r2SCAN+D3(BJ) run on TaSe₂ (space group R-3m), -0.75% uniaxial strain along [11-20] (remark: without LO-TO splitting) finished: highest Γ-point phonon frequency = 270 1/cm
GW (G0W0@PBE) run on PtMn (space group Pm-3m), on the lattice of NiMn finished: N(E) within ~0.2 eV of E_F = 0.574 states/eV per atom, spin polarization near the Fermi level = -22.98 %